Calculations on Y2PaRh2 in C2/c with linear response in r2SCAN yield an electron-phonon coupling constant λ (r2SCAN) of 0.85.
Calculations on LaBi2 in Cmce with linear response in r2SCAN yield an electron-phonon coupling constant λ (r2SCAN) of 0.34.
Calculations on MgZr3P4 in Pm-3m with linear response in r2SCAN yield an electron-phonon coupling constant λ (r2SCAN) of 0.50.
With linear response in r2SCAN, we obtain for Sr2Pt2Ag in Immm an electron-phonon coupling constant λ (r2SCAN) of 0.23.
With linear response in r2SCAN, we obtain for La6Ir2O in P21/c an electron-phonon coupling constant λ (r2SCAN) of 0.57.
Calculations on Tm5Pb3Ge in P63/mcm with linear response in r2SCAN yield an electron-phonon coupling constant λ (r2SCAN) of 0.45.
With linear response in r2SCAN, we obtain for YTh3C2As2 in R-3m an electron-phonon coupling constant λ (r2SCAN) of 0.44.
Calculations on Na4Cl in R-3m with linear response in r2SCAN yield an electron-phonon coupling constant λ (r2SCAN) of 0.27.
Calculations on TiPt6Sn in Fm-3m with linear response in r2SCAN yield an electron-phonon coupling constant λ (r2SCAN) of 0.14.
With linear response in r2SCAN, we obtain for Ho8Th in I4/mmm an electron-phonon coupling constant λ (r2SCAN) of 0.89.
Calculations on Ti2InN in P63/mmc with linear response in r2SCAN yield an electron-phonon coupling constant λ (r2SCAN) of 0.45.
Calculations on YScAl6 in P4/mmm with linear response in r2SCAN yield an electron-phonon coupling constant λ (r2SCAN) of 0.24.
Calculations on SrGaSn in P-6m2 with linear response in r2SCAN yield an electron-phonon coupling constant λ (r2SCAN) of 0.46.
Calculations on CsNi2P2 in I4/mmm with linear response in r2SCAN yield an electron-phonon coupling constant λ (r2SCAN) of 0.50.
With linear response in r2SCAN, we obtain for LaZnSi in P-6m2 an electron-phonon coupling constant λ (r2SCAN) of 0.61.
With linear response in r2SCAN, we obtain for ordered Zr0.5Ti0.5N in R-3m an electron-phonon coupling constant λ (r2SCAN) of 0.81.
Calculations on Zr2Mo2SiC3 in P63/mmc with linear response in r2SCAN yield an electron-phonon coupling constant λ (r2SCAN) of 1.39.
Calculations on ScNiIn in P-62m with linear response in r2SCAN yield an electron-phonon coupling constant λ (r2SCAN) of 0.65.
With linear response in r2SCAN, we obtain for ScSe in P63/mmc an electron-phonon coupling constant λ (r2SCAN) of 0.60.
With linear response in r2SCAN, we obtain for Sc2WOs3 in P63/mmc an electron-phonon coupling constant λ (r2SCAN) of 0.93.
With linear response in r2SCAN, we obtain for TaNiPt2 in I4/mmm an electron-phonon coupling constant λ (r2SCAN) of 0.18.
With linear response in r2SCAN, we obtain for Ac2PbSe in Cmcm an electron-phonon coupling constant λ (r2SCAN) of 0.66.
With linear response in r2SCAN, we obtain for LiLaMg2 in F-43m an electron-phonon coupling constant λ (r2SCAN) of 0.17.
With linear response in r2SCAN, we obtain for TiTa3 in C2/m an electron-phonon coupling constant λ (r2SCAN) of 1.19.
Calculations on NbMo3N in P4/nmm with linear response in r2SCAN yield an electron-phonon coupling constant λ (r2SCAN) of 0.34.
With linear response in r2SCAN, we obtain for SrPt2Al in R-3m an electron-phonon coupling constant λ (r2SCAN) of 0.30.
Calculations on Li2NiSi in F-43m with linear response in r2SCAN yield an electron-phonon coupling constant λ (r2SCAN) of 0.36.
With linear response in r2SCAN, we obtain for Hf2S in P63/mmc an electron-phonon coupling constant λ (r2SCAN) of 0.30.
Calculations on Ni3H2Se in P4/nmm with linear response in r2SCAN yield an electron-phonon coupling constant λ (r2SCAN) of 0.45.
Calculations on TaPdPt2 in Pmmn with linear response in r2SCAN yield an electron-phonon coupling constant λ (r2SCAN) of 0.27.
With linear response in r2SCAN, we obtain for SrNi2P2 in I4/mmm an electron-phonon coupling constant λ (r2SCAN) of 0.60.
With linear response in r2SCAN, we obtain for AgIr3O8 in C2/m an electron-phonon coupling constant λ (r2SCAN) of 0.27.